Computed values

formula & space group & case & functional & remark & result \\
\hline
α-PbO2-type SnO$_2$ & Pbcn, #60 & Ca atom occupying a Sn lattice site, 1 in every 8 substituted & optPBE-vdW & doubtful: it includes the strain energy of another functional's geometry & substitution energy 1.0 eV \\
Ti3Co2Ga3 & P-62m & - & PET-OMat-S (machine-learned potential) & - & volume 14 Å³/atom \\